First-principles data

formula & symmetry & system & method & result \\
\hline
RbBi3S5 & Pnma & at 300 K & r2SCAN+rVV10 & phononic part of the thermal conductivity for heat flow along the crystallographic a axis 0.47 W/mK; lattice contribution to the b-axis thermal conductivity 1.6 W/mK; LTC along the c-axis 0.47 W/mK \\
InAlVF6 & P312 & - & r2SCAN+U & In-projected mean phonon frequency 52 1/cm; Al-projected mean phonon frequency 450 1/cm; V-projected mean phonon frequency 254 1/cm; F-projected mean phonon frequency 311 1/cm \\